Task: estimate the rev-vdW-DF2 result for AlClF2 on aluminum-terminated D0₂₃-structured ZrAl3(110) (remark: this method missed its lab check on binding energies).
Answer: ΔG of adsorption at 200 °C and a pressure of 10 Pa, harmonic adsorbate model -1.01 eV, ΔG of adsorption at 300 °C and a pressure of 10 Pa, harmonic adsorbate model -0.75 eV and ΔG of adsorption at 400 °C and a pressure of 10 Pa, harmonic adsorbate model -0.49 eV